alpha-BiI, initial symmetry C2/m, configuration 2 by vdW-DF-cx (remark: doubtful: it includes the strain energy of another functional's geometry) => E − E(C2/m, form 1) -0.220 meV atom⁻¹